Simulation summary

Q: What does r2SCAN+SOC give for a neutral W vacancy in TaW2Mo5 (space group I4/mmm) (32-atom cell)?
A: The average DOS within approximately ±0.4 eV of the Fermi level is 0.562 states/eV per atom.

Task: estimate the PBEsol result for the (100) surface of ScCoC2 (space group P4/nmm) (11.6 Å film).
Answer: electron work function 3.98 eV

Q: What does LDA give for Pb₂GeBr₆ (space group P3̄1m, no. 162)?
A: The ΔHf is -1.04 eV atom⁻¹.

Task: estimate the LDA result for a copper-for-nickel substitution (site 2 of 3) in Ni₃PtGe₄ (space group Pm, no. 6) (16.7% Cu doping).
Answer: average DOS within approximately ±0.4 eV of the Fermi level 0.345 states/eV per atom

Task: estimate the PBEsol result for the (112̄0) surface of VTiZr₂N₄ (space group R3m, no. 160) (6.2 Å thick film).
Answer: γ_surf 2.61 J m-2

Task: estimate the r2SCAN result for a bismuth-for-tin substitution (site 3 of 3) in Sn₇Ni₅ (space group I4mm, no. 107) (1/21 substitution).
Answer: lattice parameter a 8.364 angstrom, unit-cell parameter c 6.297 angstrom, average distance from the dopant site to its 5 nearest neighbors 2.772 angstrom and lattice volume change on a per-atom basis 1.070 %

Q: What does HSE06 give for an arsenic-for-carbon substitution in Y₂CS (space group P6₃/mmc, no. 194) (1/8 substitution) (remark: doubtful: it includes the strain energy of another functional's geometry)?
A: The substitution energy is -1.52 eV.

Task: estimate the r2SCAN result for the (100) surface of BaCuSnSb (space group Cmcm) (11.8 Å film).
Answer: electron work function 3.33 eV

Task: estimate the SevenNet-0 (machine-learned potential) result for Zn₅MnZr₅Hf (space group Imm2, no. 44).
Answer: ΔHf -0.23 eV atom⁻¹

Task: estimate the PET-OMat-S (machine-learned potential) result for the (100) surface of MoSn5 (space group I4/mcm) (7.1 Å film).
Answer: γ_surf 0.59 J m-2

Task: estimate the rVV10 result for a tantalum-for-titanium substitution in SnTiSe₄ (space group P3̄m1, no. 164) (1/6 substitution).
Answer: substitution energy 1.08 eV

Q: What does r2SCAN+rVV10 give for the (100) surface of ZrPbO₃ (space group P2₁/c, no. 14) (13.9 Å thick film)?
A: The ionization potential (IP) is 5.51 eV.